Task: estimate the HSE06 result for interstitial O near the SiO₂/Al₀.₂₅Ga₀.₇₅N interfaces on both polar faces (0.4 Å into the amorphous SiO2 from interface 2, the N face, (000-1), of Al0.25Ga0.75N against SiO2, bonded to 1 N + 1 Si at charge +1, bonded to 1 Al + 1 Ga + 1 Si at charge -2) (remark: one site in one model; this method missed its lab check).
Answer: isotropic N-14 hyperfine coupling of the atom with the most spin (charge state +1) 36.2 MHz